First-principles data

Formula; System; Theory; Remark; Integrated IR absorption intensity per cell, polarised along the surface normal [km/mol]
SiO2(101) (α-cristobalite, 4.9 single silanols/nm²); "band of the antisymmetric Ru-C stretch of CH bonded to two C and Ru (mixed with the skeletal bend at CH bonded to two C and Ru; one mode per cell) at the reacting site before the step O-Ru(C5H5)* + HCOOH → O-Ru(O2CH)* + CpH (earlier: RuCp2 binds at O-H and loses Cp as CpH), 1.6 nm² cell"; PBEsol; not checked against measurements; 1.2